DFT results

| Crystal | Symmetry | Case | Functional | Computed band gap Eg [eV] |
|---|---|---|---|---|
| Tl2O | No. 164 | constrained to the Cs2O lattice | HSE06 | 1.0 |
| Li4OBrI | No. 107 | - | HSE06 | 5.4 |